{"compound": "2H-CuCrO2", "system": "up-down-up-down spin configuration", "method": "AM05", "net moment [μB/atom]": 0.00}
{"compound": "InAl2BSb4", "space_group": "No. 115", "method": "r2SCAN", "volume [Å³/atom]": 27.9}
{"compound": "C7H4Cl2O", "space_group": "No. 4", "system": "+3% equibiaxial strain in (001)", "method": "r2SCAN+D3(BJ)", "hole mass (harmonic mean over directions) [m_e]": 2.986, "energy relative to the unstrained cell [meV/atom]": 1.047, "mean in-plane stress, positive in tension [GPa]": 0.445}
{"compound": "AgAlO2", "space_group": "No. 33", "system": "+1% equibiaxial strain in (001)", "method": "r2SCAN", "median energy of the optical transitions [eV]": 8.388, "energy relative to the unstrained cell [meV/atom]": 0.936, "mean in-plane stress, positive in tension [GPa]": 1.363}